an extra Zn atom in amorphous Cu50Zr50, relaxed from the largest voids, mean over sites by r²SCAN (remark: a learned potential made the glass) -> Bader charge of Zn (at rest) -0.95 e, Bader volume of Zn (at rest) 18.6 Å³, magnetic moment of Zn (at rest) 0 μB, distance from Zn to its nearest atom (at rest) 2.46 Å
amorphous phase of In-Ga-Zn-O with 2:1:2 cation stoichiometry, O atom (bonded to 2 In and 1 Zn; 2.82 Å from the defect) at interstitial H (charge -1; as a hydroxyl; nearest metals In at 2.6 Å, Zn at 2.6 Å, Zn at 2.6 Å, In at 2.7 Å and In at 2.8 Å) by r²SCAN (remark: not checked against measurements; a learned potential made the glass; it may ionize in a larger cell; metals trap two of the electrons, and in HSE06 such forms are almost never as stable as charge +1; without the cell's charged background, about 0.2 eV higher per unit of positive charge; with the core hole its sign may differ) -> initial-state O 1s binding-energy shift (relative to its element's mean in the defect-free film) -0.34 eV, initial-state O 1s binding-energy shift (relative to the same atom without the defect) -0.17 eV
amorphous oxide of In and Ga in the atomic ratio 1:5, In atom (bonded to 6 O; 3.63 Å from the defect) at interstitial H (charge -1; as H on metal; nearest metals Ga at 1.6 Å, Ga at 2.3 Å, Ga at 2.4 Å, Ga at 2.8 Å and Ga at 3.0 Å) by HSE06 on r²SCAN geometries (remark: such values missed their lab check, which had only other elements; a learned potential made the glass; usually not the lowest form at this charge; the sign means little, as η is near 1) -> quadrupole coupling C_Q of ¹¹⁵In 166 MHz
TiSi (space group Pnma), Zr diffusing by the vacancy mechanism, Ti-site substitution plus Ti vacancy, b < c < a cell convention by PBEsol on r²SCAN geometries (remark: the same calculation in r2SCAN missed its lab check) -> activation energy of diffusion at a fixed vacancy concentration 3.48 eV